Computed values

harmonic transition-state theory on r²SCAN+rVV10//rev-vdW-DF2 predicts that HCOOH* → HCO* + OH* on Mo(110) precovered with 10.7 O atoms/nm² (1.12 nm² cell) (remark: the same calculation in rev-vdW-DF2 missed its lab check on clean surfaces' barriers; the layer rearranges into a lower form than its reference; the layer has a lower arrangement that the search missed; the barrier may be far too high, as the path may not begin at the reactant's lowest pose; counts from the reactant's rearranged layer; the top may be too high, as its layer is in a higher form than the reactant's) has a lg(k_fwd/s⁻¹) at 200 °C of 3.7, a lg(k_fwd/s⁻¹) at 300 °C of 5.3 and a lg(k_fwd/s⁻¹) at 400 °C of 6.3. harmonic transition-state theory on RPBE//rev-vdW-DF2 gives WF2* + H* → WF* + HF* on Si-terminated tetragonal WSi2(112) (remark: the saddle is only one stage's, and another may be higher; DFT didn't follow the whole path) a base-10 logarithm of the per-site forward rate constant in s⁻¹ at 200 °C and unit coverages of -0.2, a base-10 logarithm of the per-site forward rate constant in s⁻¹ at 300 °C and unit coverages of 2.1, a base-10 logarithm of the per-site forward rate constant in s⁻¹ at 400 °C and unit coverages of 3.7 and a log10(k_rev/s⁻¹) at 300 °C, per site at unit coverages of 6.7. harmonic transition-state theory on RPBE//rev-vdW-DF2 predicts that the reaction Mo((CH3)3CN)(N(CH3)2)* → Mo(N(CH3)2)* + (CH3)3CN* on Si-terminated Mo5Si3(110) (remark: a ligand is bound by another atom than usual; no saddle was found on the path) has a lg(k_fwd/s⁻¹) at 200 °C of 13.0, a lg(k_fwd/s⁻¹) at 300 °C of 13.1 and a lg(k_fwd/s⁻¹) at 400 °C of 13.1. harmonic transition-state theory on r²SCAN+rVV10//rev-vdW-DF2 predicts that the ligand-dissociation step Ir(CH3NC(CH3)NCH2)* ⟶ Ir* + CH3NC(CH3)NCH2* at the Ir(111) surface (remark: the same calculation in rev-vdW-DF2 missed its lab check on barriers) has a lg(k_fwd/s⁻¹) at 200 °C of 2.3, a lg(k_fwd/s⁻¹) at 300 °C of 4.0, a lg(k_fwd/s⁻¹) at 400 °C of 5.1 and a log10(k_rev/s⁻¹) at 300 °C, per site at unit coverages of 5.1. harmonic transition-state theory on optB88-vdW//rev-vdW-DF2 gives CH3C(C)CHC(C)CH3(ads) → CH3C(C)CH(ads) + CH3CC(ads) on Ru(0001) (remark: the same calculation in rev-vdW-DF2 missed its lab check on barriers) a lg(k_fwd/s⁻¹) at 200 °C of -2.4, a lg(k_fwd/s⁻¹) at 300 °C of 0.4, a lg(k_fwd/s⁻¹) at 400 °C of 2.4 and a log10(k_rev/s⁻¹) at 300 °C, per site at unit coverages of 3.6. harmonic transition-state theory on optB88-vdW//rev-vdW-DF2 gives scission of SiCl3I* into SiCl3* and I* on the (011) face of PtSi terminated by Si (axes b < a < c) (remark: the same calculation in rev-vdW-DF2 missed its lab check on barriers) a lg(k_fwd/s⁻¹) at 200 °C of 7.8, a lg(k_fwd/s⁻¹) at 300 °C of 8.6, a lg(k_fwd/s⁻¹) at 400 °C of 9.2, a log10(k_rev/s⁻¹) at 300 °C, per site at unit coverages of -5.2 and a reactive sticking coefficient at 300 °C (log10) of -3.2. harmonic transition-state theory on r²SCAN+rVV10//rev-vdW-DF2 gives MoO2(NH3)Br* → MoO2Br* + NH3* on the Mo/N-terminated β-Mo2N(001) surface (remark: the same calculation in rev-vdW-DF2 missed its lab check on barriers) a lg(k_fwd/s⁻¹) at 200 °C of 5.3, a lg(k_fwd/s⁻¹) at 300 °C of 6.6 and a lg(k_fwd/s⁻¹) at 400 °C of 7.5. harmonic transition-state theory on r²SCAN+rVV10//rev-vdW-DF2 gives the reaction CH3N(CH3)CH2CHN(CH3)CH3* + O* → CH3N(CH3)CH2CN(CH3)CH3* + OH* on the Ni(111) surface (remark: the same calculation in rev-vdW-DF2 missed its lab check on barriers) a base-10 logarithm of the per-site forward rate constant in s⁻¹ at 200 °C and unit coverages of 2.9, a base-10 logarithm of the per-site forward rate constant in s⁻¹ at 300 °C and unit coverages of 4.7, a base-10 logarithm of the per-site forward rate constant in s⁻¹ at 400 °C and unit coverages of 6.1 and a log10(k_rev/s⁻¹) at 300 °C, per site at unit coverages of 1.6. harmonic transition-state theory on RPBE//rev-vdW-DF2 gives the reaction SiFI2* → SiFI* + I* on Ni-terminated δ-Ni2Si(100) (axes b < a < c) (remark: no saddle, as the path falls straight to the products) a lg(k_fwd/s⁻¹) at 200 °C of 11.0, a lg(k_fwd/s⁻¹) at 300 °C of 11.2 and a lg(k_fwd/s⁻¹) at 400 °C of 11.4. harmonic transition-state theory on r²SCAN+rVV10//rev-vdW-DF2 predicts that the reaction Me-amd* → CH3NC(CH3)NCH2* + H* on Co/Si-terminated CoSi(100) (Me-amd: N,N'-dimethylacetamidinate) (remark: the same calculation in rev-vdW-DF2 missed its lab check on barriers; the slab's lower magnetic state isn't used) has a lg(k_fwd/s⁻¹) at 200 °C of 6.6, a lg(k_fwd/s⁻¹) at 300 °C of 7.6, a lg(k_fwd/s⁻¹) at 400 °C of 8.4 and a log10(k_rev/s⁻¹) at 300 °C, per site at unit coverages of 10.5. harmonic transition-state theory on optB88-vdW//rev-vdW-DF2 gives the surface reaction CH2CNHC_ads → CH2CNC_ads + H_ads on single-crystal Rh(111) (remark: the same calculation in rev-vdW-DF2 missed its lab check on barriers) a lg(k_fwd/s⁻¹) at 200 °C of 0.5, a lg(k_fwd/s⁻¹) at 300 °C of 2.7, a lg(k_fwd/s⁻¹) at 400 °C of 4.3 and a log10(k_rev/s⁻¹) at 300 °C, per site at unit coverages of 1.4. harmonic transition-state theory on RPBE//rev-vdW-DF2 gives the reaction SiN* → N* + Si* on Al/Sc-terminated Al3Sc(111) a lg(k_fwd/s⁻¹) at 200 °C of 3.7, a lg(k_fwd/s⁻¹) at 300 °C of 5.3, a lg(k_fwd/s⁻¹) at 400 °C of 6.4 and a log10(k_rev/s⁻¹) at 300 °C, per site at unit coverages of 4.1. harmonic transition-state theory on RPBE//rev-vdW-DF2 predicts that the surface reaction CHNH_ads → CH_ads + NH_ads at the Al-terminated (001) surface of θ-CuAl2 has a lg(k_fwd/s⁻¹) at 200 °C of 2.6, a lg(k_fwd/s⁻¹) at 300 °C of 4.5, a lg(k_fwd/s⁻¹) at 400 °C of 5.7 and a log10(k_rev/s⁻¹) at 300 °C, per site at unit coverages of -8.0. harmonic transition-state theory on RPBE//rev-vdW-DF2 predicts that bond scission in SiBr2* yielding SiBr* + Br* on TiSi2(111) (Strukturbericht C54, Si-terminated, 17.6 preadsorbed Si* per nm²) (1.36 nm² cell) (remark: the surface itself rearranges; the layer rearranges into a lower form than its reference; the layer has a lower arrangement that the search missed; the barrier may be far too high, as the path may not begin at the reactant's lowest pose; the search may have missed a lower arrangement of the layer) has a lg(k_fwd/s⁻¹) at 200 °C of 7.4, a lg(k_fwd/s⁻¹) at 300 °C of 8.3, a lg(k_fwd/s⁻¹) at 400 °C of 9.0 and a log10(k_rev/s⁻¹) at 300 °C, per site at unit coverages of 7.0. harmonic transition-state theory on optB88-vdW//rev-vdW-DF2 predicts that the reaction Al(N(CH3)2)(Cp)* → Al(Cp)* + N(CH3)2* on Al-terminated Al3Ta(110) (remark: the same calculation in rev-vdW-DF2 missed its lab check on barriers) has a lg(k_fwd/s⁻¹) at 200 °C of 1.4, a lg(k_fwd/s⁻¹) at 300 °C of 3.5, a lg(k_fwd/s⁻¹) at 400 °C of 4.9 and a log10(k_rev/s⁻¹) at 300 °C, per site at unit coverages of 6.8. harmonic transition-state theory on rev-vdW-DF2 gives Al(C2H5)F2* dissociation to AlF2* + C2H5* on Al3Ti(110)-Al (remark: this method missed its lab check on barriers) a lg(k_fwd/s⁻¹) at 200 °C of 7.3, a lg(k_fwd/s⁻¹) at 300 °C of 8.2, a lg(k_fwd/s⁻¹) at 400 °C of 8.9, a log10(k_rev/s⁻¹) at 300 °C, per site at unit coverages of 11.9 and a reactive sticking coefficient at 300 °C (log10) of 0.0. harmonic transition-state theory on rev-vdW-DF2 predicts that SiFI(a) → SiI(a) + F(a) on the Si-terminated (112) face of the tetragonal polymorph of MoSi2 (remark: this method missed its lab check on barriers; the surface itself rearranges; no saddle was found on the path) has a lg(k_fwd/s⁻¹) at 200 °C of 5.8, a lg(k_fwd/s⁻¹) at 300 °C of 7.2, a lg(k_fwd/s⁻¹) at 400 °C of 8.2 and a log10(k_rev/s⁻¹) at 300 °C, per site at unit coverages of 4.3. harmonic transition-state theory on RPBE//rev-vdW-DF2 gives the reaction CCCHO* + O* → CCCO* + OH* on Cu(111) a base-10 logarithm of the per-site forward rate constant in s⁻¹ at 200 °C and unit coverages of 7.9, a base-10 logarithm of the per-site forward rate constant in s⁻¹ at 300 °C and unit coverages of 8.8, a base-10 logarithm of the per-site forward rate constant in s⁻¹ at 400 °C and unit coverages of 9.4 and a log10(k_rev/s⁻¹) at 300 °C, per site at unit coverages of 2.3. harmonic transition-state theory on RPBE//rev-vdW-DF2 predicts that SiClCH3* dissociation to CH3* + SiCl* on NiSi2(111)-Si has a lg(k_fwd/s⁻¹) at 200 °C of -1.6, a lg(k_fwd/s⁻¹) at 300 °C of 0.9, a lg(k_fwd/s⁻¹) at 400 °C of 2.6 and a log10(k_rev/s⁻¹) at 300 °C, per site at unit coverages of -0.5. harmonic transition-state theory on r²SCAN+rVV10//rev-vdW-DF2 gives the dissociation of adsorbed SiHCH3 into adsorbed SiCH3 and H on Co(0001) (remark: the same calculation in rev-vdW-DF2 missed its lab check on barriers) a lg(k_fwd/s⁻¹) at 200 °C of 12.8, a lg(k_fwd/s⁻¹) at 300 °C of 12.8, a lg(k_fwd/s⁻¹) at 400 °C of 12.8 and a log10(k_rev/s⁻¹) at 300 °C, per site at unit coverages of 11.1. harmonic transition-state theory on r²SCAN+rVV10//rev-vdW-DF2 predicts that dissociation of adsorbed SiH2I2 into SiHI2* and H* on Si-terminated CoSi2(111) (remark: the same calculation in rev-vdW-DF2 missed its lab check on barriers; the saddle is mainly another motion than the bond's breaking) has a lg(k_fwd/s⁻¹) at 200 °C of 9.7, a lg(k_fwd/s⁻¹) at 300 °C of 10.2, a lg(k_fwd/s⁻¹) at 400 °C of 10.5, a log10(k_rev/s⁻¹) at 300 °C, per site at unit coverages of -2.1 and a reactive sticking coefficient at 300 °C (log10) of -2.4. harmonic transition-state theory on optB88-vdW//rev-vdW-DF2 predicts that H elimination from the CH3CH(CH2)CH3 ligand of Ru(CH3CH(CH2)CH3)Cl3* to give Ru(CH3C(CH2)CH3)Cl3* and H* on Al-terminated RuAl(100) (remark: the same calculation in rev-vdW-DF2 missed its lab check on barriers; the barrier may be too low, as DFT didn't follow the whole path) has a lg(k_fwd/s⁻¹) at 200 °C of 8.7, a lg(k_fwd/s⁻¹) at 300 °C of 9.4, a lg(k_fwd/s⁻¹) at 400 °C of 9.9 and a log10(k_rev/s⁻¹) at 300 °C, per site at unit coverages of 7.9. harmonic transition-state theory on optB88-vdW//rev-vdW-DF2 predicts that the bond-breaking step that turns adsorbed CHC into adsorbed C2 plus hydrogen adatom on Al/Rh-terminated RhAl(110) (remark: the same calculation in rev-vdW-DF2 missed its lab check on barriers) has a lg(k_fwd/s⁻¹) at 200 °C of 0.9, a lg(k_fwd/s⁻¹) at 300 °C of 3.1, a lg(k_fwd/s⁻¹) at 400 °C of 4.6 and a log10(k_rev/s⁻¹) at 300 °C, per site at unit coverages of 4.2. harmonic transition-state theory on RPBE//rev-vdW-DF2 gives the reaction Al(N(CH3)2)(EtCp)* → Al(N(CH3)2)* + (EtCp)* on Al/Co-terminated CoAl(110) (remark: the program warned about an electronic state) a lg(k_fwd/s⁻¹) at 200 °C of 12.5, a lg(k_fwd/s⁻¹) at 300 °C of 12.8, a lg(k_fwd/s⁻¹) at 400 °C of 13.0 and a log10(k_rev/s⁻¹) at 300 °C, per site at unit coverages of 7.0.